tetragonal LiFeAs (P4/nmm, tetragonal), Sn dopant on an As site ($\mathrm{Sn_{As}}$), 1 of 8 replaced
functional: PET-OMat-S (machine-learned potential)
ΔE$_{sub}$: 1.28 eV